Computed values

A surface Ru atom (bonded to 6 Al and 4 Ru, and to C and Ga of the adsorbate; 0.2 Å above the adsorbate-free surface's top heavy atom) beside reacted GaMe3 (split into CH3Ga (on Ru), CH3 (on Ru) and CH3 (on Al and Ru)) on bare, unpassivated (110) RuAl (coverage = 1.00/nm2) was studied in r2SCAN ΔSCF on r2SCAN+rVV10 geometries (remark: its lab check passed, but had no case like this; other products may be lower), where its Ru 3d5/2 relative binding energy (substrate line set to zero) equals 0.34 eV, its initial-state contribution to the Ru 3d5/2 core-level shift relative to the substrate peak equals 0.33 eV and its Ru 3d5/2 final-state shift vs. the substrate line equals 0.01 eV.
the SiI₃N(C(CH₃)(NCH(CH₃)₂))(CH(CH₃)₂) adsorbate on the Co/Si-terminated CoSi₂(110) slab was studied in optB88-vdW//rev-vdW-DF2 (remark: the same calculation in rev-vdW-DF2 missed its lab check on binding energies; a lower, chelated state may have been missed), where its harmonic Gibbs free energy of adsorption at 10 Pa and 200 °C equals 0.40 eV, its harmonic Gibbs free energy of adsorption at 10 Pa and 300 °C equals 0.71 eV and its harmonic Gibbs free energy of adsorption at 10 Pa and 400 °C equals 1.01 eV.